First-principles data

Within DFT-r2SCAN, the Σ5 (210)[001] symmetric tilt CSL boundary in Rh (fcc) is found to have a smallest distance between two Rh atoms of 2.37 Å.